DFT results

formula  space group  functional  (ρλ)_max (worst transport axis) [×10⁻¹⁶ Ω m²]
Ni2Sc3B2N3  I4/mmm  DFT (r2SCAN)  33.4